DFT results

Task: estimate the HSE06 result for SrThAs₂ (R3̄m, rhombohedral).
Answer: calculated least direct gap 1.16 eV, calculated band gap with spin-orbit coupling 0.60 eV and calculated least direct gap with spin-orbit coupling 0.99 eV

Q: What does r²SCAN give for Na8P8O24·6H2O (P-1)?
A: The calculated least direct gap is 5.65 eV.